DFT results

According to rVV10, a sheet of Ta5Te2 (I4/mmm) (2 layers) has a computed band gap of 0.00 eV.
At the DFT-r2SCAN level, a neutral iridium-site vacancy (8-fold site) in MgIr<sub>2</sub>Sn<sub>2</sub> (Pmmn) (periodic cell with 30 atoms) shows an average outward movement of the atoms coordinating the defect site of 0.002 Å and a largest displacement of a host atom of 0.133 Å.
According to r2SCAN+SOC, IrRhGe4 (I41/amd) has a formation energy per atom of -0.24 eV atom⁻¹.
According to DFT-r2SCAN, a (110)-oriented surface of Mo<sub>8</sub>Ru (I4/mmm) (19.8 Å thick) has an average DOS within approximately ±0.2 eV of the Fermi level of 0.938 states/eV per atom.
According to rVV10, a two-dimensional crystal of MgV<sub>2</sub>O<sub>2</sub>F<sub>8</sub> (C2/m) (layer count 3) has an E<sub>vac</sub> − E<sub>VBM</sub> of 9.83 eV.
At the DFT-r2SCAN level, a neutral Si vacancy (site 2 of 3) in NbTi2Si3C6 (P3m1) (48-atom cell) shows an average outward movement of the atoms coordinating the defect site of 0.225 Å and a largest displacement of a host atom of 0.239 Å.
According to DFT-r2SCAN, a (10-11) surface slab of MgAg<sub>3</sub>Ga<sub>3</sub> (around 13 Å in thickness, indices relative to the ordered structure's axes, outermost Ag exchanged for Li) has a work function Φ of 3.55 eV.
According to TASK, a neutral Al vacancy in CuInAl4O8 (F-43m) (28-atom cell) has a net spin magnetisation per cell of 3 μ_B and a largest atomic spin magnetic moment of 0.779 μ_B.
At the DFT-PBEsol level, a (110)-oriented surface of Mg<sub>2</sub>Pd<sub>3</sub>Zn (P4/mmm) (8.4 Å thick) shows a surface formation energy of 1.39 J m-2.
According to DFT-r2SCAN, a (10-10)-oriented surface of Y<sub>3</sub>ZnGa<sub>3</sub>Ge<sub>2</sub> (P-62m) (12.2 Å thick) has a surface formation energy of 1.01 J m-2.
According to AM05, a zinc-for-aluminum substitution (11-fold site) in MgPtAl<sub>5</sub> (P4/mmm) (site fraction 1/20) has an average DOS within approximately ±0.4 eV of the Fermi level of 0.341 states/eV per atom.
At the HSEsol level, a (11-20)-oriented surface of ordered Mg<sub>0.5</sub>Cd<sub>0.5</sub>Se (R-3m) (3.9 Å thick) shows an electron affinity of 3.87 eV.
At the DFT-PBEsol level, a cesium-for-barium substitution in BaCrO<sub>4</sub> (I4<sub>1</sub>/amd) (site fraction 1/6) shows a computed gap between the highest occupied and lowest unoccupied levels of 0.000 eV.
According to DFT (LDA), a neutral bismuth-site vacancy (11-fold site) in Mg<sub>8</sub>Pt<sub>2</sub>Bi<sub>3</sub> (Cmmm) (26-atom host supercell, chemical potentials taken from the elemental phases) (remark: doubtful: it includes the strain energy of another functional's geometry) has a defect formation enthalpy ΔH<sub>f</sub> of 1.35 eV.
At the r2SCAN+D3(BJ) level, a cadmium-for-mercury substitution (site 2 of 2) in Hg<sub>2</sub>Zn<sub>4</sub>S<sub>3</sub>Se<sub>3</sub> (P3m1) (site fraction 1/8) shows an energy of substitution of -1.14 eV.
According to DFT-PBEsol, Sr2LaMg3Pd6Hg3 (F222) has a formation energy per atom of -0.56 eV atom⁻¹.